{"formula": "Rb3SeF", "sg": "Pm-3m, no. 221", "xc": "r2SCAN+rVV10 shifted to the HSE06 gap", "refractive index at long wavelengths": 1.84, "electronic permittivity": 3.38, "refractive index at 589 nm": 1.92, "Abbe number": 12, "onset of direct absorption at 1 per μm [eV]": 3.05, "calculated onset above band gap [eV]": 0.02}
{"formula": "CuCsSeBr6", "sg": "C2, no. 5", "xc": "r2SCAN+rVV10 shifted to the HSE06 gap", "refractive index at long wavelengths": 2.40, "electronic permittivity": 5.78, "refractive index at 589 nm": 3.35, "birefringence at long wavelengths": 0.274, "birefringence at 589 nm": 1.303, "onset of direct absorption at 1 per μm [eV]": 1.87}
{"formula": "CdHgGeSe4", "sg": "I-4, no. 82", "xc": "r2SCAN+rVV10 shifted to the HSE06 gap", "refractive index at long wavelengths": 2.82, "electronic permittivity": 7.96, "refractive index at 589 nm": 3.17, "birefringence at long wavelengths": 0.062, "birefringence at 589 nm": 0.055, "onset of direct absorption at 1 per μm [eV]": 1.54}
{"formula": "PbNa2I4", "sg": "Cmmm, no. 65", "xc": "r2SCAN shifted to the HSE06 gap+SOC", "refractive index at long wavelengths": 2.18, "electronic permittivity": 4.75, "refractive index at 589 nm": 2.35, "birefringence at long wavelengths": 0.031, "birefringence at 589 nm": 0.061, "Abbe number": 7.9}
{"formula": "C22H32N2O5", "sg": "P1", "xc": "r2SCAN+rVV10 shifted to the HSE06 gap", "refractive index at long wavelengths": 1.62, "electronic permittivity": 2.62, "refractive index at 589 nm": 1.64, "birefringence at long wavelengths": 0.127, "birefringence at 589 nm": 0.140, "Abbe number": 43}
{"formula": "C2H4CuN8O2", "sg": "P-1", "xc": "r2SCAN+rVV10 shifted to the HSE06 gap", "refractive index at long wavelengths": 1.72, "electronic permittivity": 2.97, "refractive index at 589 nm": 1.74, "birefringence at long wavelengths": 0.328, "birefringence at 589 nm": 0.344, "Abbe number": 48}
{"formula": "C9H10ClN3O5Ru", "sg": "P-1, no. 2", "xc": "r2SCAN+rVV10 shifted to the HSE06 gap", "refractive index at long wavelengths": 1.84, "electronic permittivity": 3.37, "refractive index at 589 nm": 1.90, "birefringence at long wavelengths": 0.228, "birefringence at 589 nm": 0.304, "Abbe number": 15}
{"formula": "Ag2RbCl3", "sg": "Immm, no. 71", "xc": "r2SCAN+rVV10 shifted to the HSE06 gap", "refractive index at long wavelengths": 1.83, "electronic permittivity": 3.36, "refractive index at 589 nm": 1.87, "birefringence at long wavelengths": 0.084, "birefringence at 589 nm": 0.097, "Abbe number": 30}
{"formula": "SrB2Se6", "sg": "Cmc21, no. 36", "xc": "r2SCAN+rVV10 shifted to the HSE06 gap", "refractive index at long wavelengths": 2.41, "electronic permittivity": 5.81, "refractive index at 589 nm": 2.56, "birefringence at long wavelengths": 0.228, "birefringence at 589 nm": 0.291, "Abbe number": 11}
{"formula": "FeMnBaF7", "sg": "Cc, no. 9", "xc": "r2SCAN+U shifted to the HSE06 gap", "refractive index at long wavelengths": 1.58, "electronic permittivity": 2.51, "refractive index at 589 nm": 1.61, "birefringence at long wavelengths": 0.029, "birefringence at 589 nm": 0.046, "Abbe number": 25}
{"formula": "Cr2HgSe3S", "sg": "Imm2, no. 44", "xc": "r2SCAN shifted to the HSE06 gap", "refractive index at long wavelengths": 3.21, "electronic permittivity": 10.3, "refractive index at 589 nm": 3.91, "birefringence at long wavelengths": 0.011, "birefringence at 589 nm": 0.135, "onset of direct absorption at 1 per μm [eV]": 0.81}
{"formula": "C8H14CuO12", "sg": "P21", "xc": "r2SCAN+rVV10 shifted to the HSE06 gap", "refractive index at long wavelengths": 1.56, "electronic permittivity": 2.43, "refractive index at 589 nm": 1.57, "birefringence at long wavelengths": 0.055, "birefringence at 589 nm": 0.060, "Abbe number": 70}